Calculations on the YCl(NiPr2)⁻/YCl2(NiPr2) DEA channel (gas phase, Cl atom loss with anion rearrangement) with ωB97M-V//ωB97X-D3(BJ) (remark: not checked against measurements) yield a thermochemical threshold energy at 0 K of 4.56 eV.